Computed values

At the DFT (PBE) level, Gd$_{2}$Mn$_{2}$Cl (R-3m) shows a formation energy of -0.61 eV per atom. At the r2SCAN+rVV10 level, FePS4 (P21/m) shows a theoretical direct gap E$_{g}$^dir of 0.46 eV.